First-principles data

vdW-DF3-opt2 gives the (0001) surface of Al2Ti2Se4S3 (P-3m1) a surface energy γ of 0.1 J/m2.
r2SCAN predicts that a (10-10) slab of cubic SrLa7Al8O24 (Pm-3m, No. 221) has a surface energy γ of 1.6 J/m2.
r2SCAN+rVV10 predicts that a (001) slab of monoclinic GdAg11GaAs3Se16 (Cm, No. 8) (remark: may be polar) has a surface energy γ of 0.3 J/m2.
r2SCAN predicts that a (100) slab of cubic antiperovskite Ba3BiN (remark: may be polar) has a surface energy γ of 0.6 J/m2.
r2SCAN predicts that the (10-13) surface of Hg7Si12O24 (P6/mmm) (remark: perhaps lowered by a distortion) has a surface energy γ of 0.9 J/m2.
r2SCAN gives a (110) slab of monoclinic Na2MgSiSe4 (C2, No. 5) (remark: perhaps lowered by a distortion) a surface energy γ of 0.5 J/m2.
r2SCAN predicts that a (211) slab of B2 MgAg (Pm-3m, No. 221) has a surface energy γ of 1.1 J/m2.
r2SCAN predicts that a (20-21) slab of trigonal ordered Mg0.5Zn0.5S (P3m1, No. 156) has a surface energy γ of 0.6 J/m2.